Within N12, AlNb7B6 (P-1, triclinic) (dopants far apart) is found to have a mean density of states in a window of roughly ±0.4 eV centred on EF of 0.272 states/eV per atom.